Calculated properties

compound & space group & functional & remark & result & experiment \\
\hline
Nb2AlC MAX phase & P63/mmc & GGA-PBEsol & doubtful: it includes the strain energy of another functional's geometry & enthalpy of formation -0.60 eV/atom & - \\
hcp cobalt & P6$_{3}$/mmc & WC & - & magnetic moment 1.55 μ_B/atom & saturation moment per atom 1.72 μB (extrapolated to 0 K) \\